Calculated properties

With r²SCAN, we obtain for a Zn atom (bonded to 5 O; to 4 O without the defect; 3.71 Å from the defect) at interstitial H (charge -1; as a hydroxyl; nearest metals Ga at 2.5 Å, In at 2.7 Å, Zn at 3.0 Å, In at 3.4 Å and In at 3.5 Å) in amorphous InGaZnO4 (cooled at 270 K/ps) (remark: not checked against measurements; a learned potential made the glass; it may ionize in a larger cell; metals trap two of the electrons, and in HSE06 such forms are almost never as stable as charge +1; without the cell's charged background, about 0.2 eV higher per unit of positive charge; with the core hole its sign may differ) an initial-state Zn 1s binding energy relative to the average for zinc in the defect-free film of -0.37 eV and an initial-state Zn 1s core-level binding energy shift relative to the same atom in the defect-free structure of -0.17 eV.